Computed values

According to r2SCAN ΔSCF on r2SCAN+rVV10 geometries, a surface W atom (bonded to 10 W, and to N, C and Si of the adsorbate; 0.1 Å above the adsorbate-free surface's top heavy atom) beside reacted SiH(NMe2)3 (split into C6H18N3Si (on W) and H (on W)) on W(110) (clean surface) (at a coverage of 0.88/nm²) (remark: its lab check passed, but had no case like this; other products may be lower) has an EB(W 4f7/2) (EF = 0, calibrated to one experimental line) of 31.44 eV, a ΔEB(W 4f7/2) relative to the substrate line of 0.05 eV, an initial-state component of the W 4f7/2 binding energy shift with respect to the substrate line of 0.11 eV and a W 4f7/2 XPS shift due to final-state effects, measured from the substrate's own peak of -0.06 eV.